Calculated properties

Formula, Case, Functional, Remark, Bader charge on the attacked Ta atom [e], Bader charge on the leaving N atom [e], QTAIM charge of the molecule's O atom [e], Bader charge on the transferred H atom [e]
non-crystalline Ta₃N₅, "reaction Ta-N + CH3OH → Ta-OCH3 + H-N of one molecule with one Ta-N bond, after reaction at a representative 2.09 Å Ta–N bond, attacked Ta with 5 N neighbours, leaving N with 4 Ta at 97°, 99°, 148° to the bond", r²SCAN+rVV10, a learned potential made the glass; other bonds change too; the molecule splits at another bond first; the attacked bond doesn't fully break, 2.58, -1.63, -1.20, 0.51